WC gives cubic KZnF3 an average electron effective mass of 0.44 m_0.

r²SCAN+D3(BJ) gives rhombohedral NbSeSH [R3m, No. 160] (-1.5% axial strain in the [11-20] direction) (remark: doubtful) an average electron effective mass of 0.69 m_0.

DFT (PBEsol) predicts that cubic KVCl6 [F-43m, No. 216] (remark: doubtful) has an average electron effective mass of 1.53 m_0.

HSE12s+SOC predicts that monoclinic RbLiPb2S3 [Cm, No. 8] has an average electron effective mass of 0.69 m_0.

AM05 gives LaGaB2O6 [R-3] an average electron effective mass of 1.68 m_0.

r2SCAN meta-GGA gives orthorhombic MgIn2Te4 [Ama2, No. 40] an average electron effective mass of 0.15 m_0.

mBJ gives thiourea (CH4N2S) [Pnma, No. 62] an average electron effective mass of 1.82 m_0.

r2SCAN meta-GGA predicts that rhombohedral Na2ZnMnCl6 [R3, No. 146] (remark: doubtful) has an average electron effective mass of 1.11 m_0.

DFT (PBEsol) gives a sheet of ScAlCl6 an average electron effective mass of 1.70 m_0.

LMBJ predicts that TeO3 [Ama2] has an average electron effective mass of 0.84 m_0.

r2SCAN meta-GGA gives Cd5S4Se [R3m] (+1% biaxial strain in the (0001) plane) an average electron effective mass of 0.14 m_0.

rev-vdW-DF2 gives orthorhombic ScSeF [Pmmn, No. 59] an average electron effective mass of 3.47 m_0.

r²SCAN+rVV10 predicts that high-temperature La2WO6 (-2.25% (001) biaxial strain) has an average electron effective mass of 1.45 m_0.

mBJ predicts that BeP2 [P21/c] (remark: doubtful) has an average electron effective mass of 0.51 m_0.

r2SCAN meta-GGA predicts that monoclinic Cs2KAg3O6 [C2/m, No. 12] (remark: doubtful) has an average electron effective mass of 1.16 m_0.

r2SCAN meta-GGA gives monoclinic Ag2Al2S3Te [C2, No. 5] (+1.6% axial strain in the [001] direction) an average electron effective mass of 0.23 m_0.

LAK gives cubic Ca2ScBiO6 [Fm-3m, No. 225] an average electron effective mass of 0.53 m_0.

HLE17 predicts that orthorhombic Ga2STe2 [Imm2, No. 44] (-1.5% (100) biaxial strain) has an average electron effective mass of 0.22 m_0.

rVV10 gives C22H32S4 [P-1] an average electron effective mass of 2.61 m_0.

DFT (PBEsol) gives monoclinic Mg2Pb5S5Se2 [Cm, No. 8] an average electron effective mass of 0.23 m_0.

DFT-LDA predicts that monoclinic AlBNP [C2/m, No. 12] has an average electron effective mass of 0.54 m_0.

DFT (PBEsol) gives a two-dimensional (2D) nanosheet of NbSe2Cl2 (uniaxially strained in-plane by -2%, normal to a shortest lattice vector) an average electron effective mass of 1.34 m_0.

r2SCAN meta-GGA predicts that CuAgSbO3 [Pc] (at 2.5 GPa) has an average electron effective mass of 2.20 m_0.

DFT-LDA gives SnClI [Pnma] an average electron effective mass of 0.43 m_0.

r2SCAN meta-GGA gives orthorhombic CuAsS [Pbcn, No. 60] an average electron effective mass of 0.39 m_0.

r2SCAN meta-GGA gives a two-dimensional (2D) nanosheet of ordered GeSe0.5Te0.5 (remark: doubtful) an average electron effective mass of 0.32 m_0.

rVV10 predicts that triclinic C38H40Cl6N6O2S2 [P-1, No. 2] (at p = 2 GPa) (remark: doubtful) has an average electron effective mass of 0.95 m_0.

r²SCAN+D3(BJ) predicts that trigonal InGa7Se7S [P3m1, No. 156] has an average electron effective mass of 0.16 m_0.

r2SCAN meta-GGA predicts that Ag3GeF7 [R3m] (-1.5% uniaxial strain along [11-20]) has an average electron effective mass of 0.47 m_0.

r2SCAN meta-GGA predicts that rhombohedral SrBi2PbO6 [R3, No. 146] (remark: doubtful) has an average electron effective mass of 3.53 m_0.

HSE06+D3 gives monoclinic C2H8N2 [P21/c, No. 14] (at p = 2 GPa) an average electron effective mass of 0.60 m_0.

DFT (PBEsol) gives rhombohedral Al4ZrTi2O12 [R-3, No. 148] (-1.5% axial strain in the [11-20] direction) (remark: doubtful) an average electron effective mass of 2.42 m_0.